Computed values

Crystal & Space group & System & Theory & Remark & Result \\
\hline
SrCaIr2Si2 & P4mm & - & r2SCAN-L & - & density of states within about 0.4 eV of the Fermi level 0.463 states/eV per atom \\
B2 PdIn & - & rhodium replacing indium, 6.25% Rh doping & MS0 & - & density of states within about 0.4 eV of the Fermi level 0.341 states/eV per atom \\
tetragonal CoPtNiAl$_{3}$ & P4/mmm & - & DFT-PBEsol & - & density of states within about 0.4 eV of the Fermi level 0.445 states/eV per atom \\
orthorhombic V$_{3}$FeN & Cmcm & - & AM05 & - & density of states within about 0.4 eV of the Fermi level 0.957 states/eV per atom \\
orthorhombic TaVSi & Pnma & - & DFT-PBEsol & - & density of states within about 0.4 eV of the Fermi level 0.442 states/eV per atom \\
tetragonal Ca$_{5}$Sn$_{2}$Sb & I4/mcm & neutral tin antisite on the calcium site (9-fold site), 32-atom host supercell & DFT-r2SCAN & - & density of states within about 0.4 eV of the Fermi level 0.313 states/eV per atom \\
hexagonal La$_{5}$CuBi$_{3}$ & P6$_{3}$/mcm & palladium replacing copper, on 1 of 4 sublattice sites & DFT-PBEsol & - & density of states within about 0.4 eV of the Fermi level 1.022 states/eV per atom \\
SrPb2SnO & P4/mmm & - & DFT-PBEsol & - & density of states within about 0.4 eV of the Fermi level 0.256 states/eV per atom; shear modulus (Hill average) 31.11 GPa; Young's modulus (Hill average) 79.07 GPa; highest zone-centre vibration of the computed cell 338.0 cm⁻¹; Poisson's ratio (Hill average) 0.271; longitudinal speed of sound in a polycrystal 3.419 km/s \\
ZrGa2-type TiAl$_{2}$ & - & cobalt replacing aluminum (site 3 of 3), on 1 of 24 sublattice sites & MS-PBEl & - & density of states within about 0.4 eV of the Fermi level 0.530 states/eV per atom \\
rhombohedral In$_{3}$GaP$_{2}$Sb$_{2}$ & R3m & germanium replacing gallium, on 1 of 4 sublattice sites & DFT-r2SCAN & - & density of states within about 0.4 eV of the Fermi level 0.124 states/eV per atom \\
ZrSnS$_{2}$Se$_{2}$ & - & ultrathin sheet, -0.5% in-plane biaxial strain & optB88-vdW & - & density of states within about 0.4 eV of the Fermi level 0.172 states/eV per atom \\
trigonal BaRuSbO$_{6}$ & P312 & neutral barium self-interstitial, 27-atom host supercell & DFT-PBEsol & doubtful: the moment doesn't fit the electron count, so bands are partly filled on this k-mesh & density of states within about 0.4 eV of the Fermi level 0.416 states/eV per atom; spin polarisation near the Fermi level -43.75 %; net spin moment of the cell 4.083 μB; largest spin moment on one atom 1.395 μB \\